Within MVS, a Sb_Te center (site 1 of 2) in SnHf4Se8Te2 [P3m1, #156] (1 of 6 replaced) is found to have an average DOS within approximately ±0.4 eV of the Fermi level of 0.090 states/eV per atom. Within r²SCAN+SOC, Al6Ni4CoIr [Fmm2, #42] is found to have an average DOS within approximately ±0.4 eV of the Fermi level of 0.472 states/eV per atom. Within TASK, a Pt_i[0] center in Al4GaPt [Fddd, #70] (24-site supercell) is found to have an average DOS within approximately ±0.4 eV of the Fermi level of 0.167 states/eV per atom. Na substituting for Sr in LiSr2RuO6 [P21/c] (1 in 8) was studied in hybrid DFT (HSE06), where its average DOS within approximately ±0.4 eV of the Fermi level equals 0.028 states/eV per atom, its spin polarization near E_F equals 61.76 %, its total spin moment per cell equals 3 Bohr magnetons and its maximum local spin moment equals 0.531 Bohr magnetons. Within optPBE-vdW, Mg substituting for Zn (next to 3 In and 6 Sc) in ScZnIn [P31m] (1 in 9) is found to have an average DOS within approximately ±0.4 eV of the Fermi level of 0.664 states/eV per atom. A Se_P center in ordered Hf0.5Ti0.5As0.5P0.5 [P63mc, #186] (1 of 8 replaced) was studied in optB88-vdW, where its average DOS within approximately ±0.4 eV of the Fermi level equals 0.377 states/eV per atom. A Pt_i[0] center in CuPt4Y2Ge3 [P-4m2, #115] (30-site supercell) was studied in r²SCAN+SOC, where its average DOS within approximately ±0.4 eV of the Fermi level equals 0.399 states/eV per atom. A Mo_Ni[0] center in Ni3Mo [P63/mmc, #194] (24-site supercell) was studied in DFT (r2SCAN), where its average DOS within approximately ±0.4 eV of the Fermi level equals 0.896 states/eV per atom.